First-principles data

Calculations on gaseous C2HCl3⁻ (doublet, anion of: trichloroethylene) with ωB97X-D3(BJ) yield a Hirshfeld spin population on the CH group of -0.01 and a Hirshfeld spin population on the C atom that bears no H of 0.51. With ωB97X-D3(BJ), we obtain for gaseous CF3CHO⁺ (doublet, cation of: trifluoroacetaldehyde) a Hirshfeld spin population on the CH group of 0.19 and a Hirshfeld spin population on the O atom of 0.41.